DFT results

According to r²SCAN on r²SCAN+rVV10 geometries, a surface Hf atom (bonded to 6 O, and to Cl of the adsorbate; 1.4 Å below the adsorbate-free surface's top heavy atom; one of 4 alike) beside intact adsorbed HfCl4 on bare m-HfO2(-111) surface (surface coverage 0.76 nm⁻²) (remark: partly dissociated, with a bond stretched by over 18%) has a Bader charge of Hf (ground state) of 2.62 e, a Bader charge of Hf (with the core hole, counting its charge) of 2.75 e and a range of the initial-state Hf 4f7/2 shifts over the like atoms (highest less lowest) of 0.29 eV.

At the r²SCAN on r²SCAN+rVV10 geometries level, a Hf atom (in a molecule with no bond to the surface; bonded to 4 N) of intact adsorbed Hf(NEtMe)4 on amorphous SiO2 with 4.1 Si-CH3 groups/nm² (surface coverage 0.69 nm⁻²) (remark: one small patch, and a learned potential made the glass) shows a Bader charge of Hf (ground state) of 2.32 e, a Bader charge of Hf (with the core hole, counting its charge) of 2.30 e and an adsorbate's gain of Bader electrons with the core hole (which overstates the charge transfer) of 0.05.